Zn3MgO4 (space group Cm, No. 8), uniaxially strained by -1% along [001] by DFT (PBE) -> direction-averaged hole mass m_h (harmonic mean) 0.657 m0, strain energy per atom 0.443 meV atom⁻¹, uniaxial stress σ (positive in tension) -1.141 GPa